First-principles data

CdZn4S2Te3 in Cm / GGA-PBEsol / lowest ω_opt(Γ) (< 0 if imaginary) 45.26 cm^-1
RhCo8 in I4/mmm / GGA-PBEsol / lowest ω_opt(Γ) (< 0 if imaginary) 149.9 cm^-1
Fe4Co3Pd in No. 141 / r²SCAN / lowest ω_opt(Γ) (< 0 if imaginary) 71.40 cm^-1
TiPdCuIn in No. 216 / GGA-PBEsol / lowest ω_opt(Γ) (< 0 if imaginary) 115.4 cm^-1
V3N2 in No. 167 / GGA-PBEsol / lowest ω_opt(Γ) (< 0 if imaginary) 217.4 cm^-1
HfNiGe in No. 186 / PET-OMat-S (machine-learned potential) / lowest ω_opt(Γ) (< 0 if imaginary) 106.9 cm^-1
CsCaSbBr6 in No. 149 / GGA-PBEsol / lowest ω_opt(Γ) (< 0 if imaginary) 19.35 cm^-1
Mg2CuAs2O8 in P-1 / SevenNet-l3i5 (machine-learned potential) / lowest ω_opt(Γ) (< 0 if imaginary) 112.0 cm^-1
LiVTiSe4 in No. 8 / GGA-PBEsol / lowest ω_opt(Γ) (< 0 if imaginary) 82.18 cm^-1
MoRh3Al2 in No. 123 / MACE-MPA-0 (machine-learned potential) / lowest ω_opt(Γ) (< 0 if imaginary) 91.45 cm^-1
PtSbAs in No. 14 / SevenNet-l3i5 (machine-learned potential) / lowest ω_opt(Γ) (< 0 if imaginary) 52.67 cm^-1
AgCu9 in Pmmm / GGA-PBEsol / lowest ω_opt(Γ) (< 0 if imaginary) 45.53 cm^-1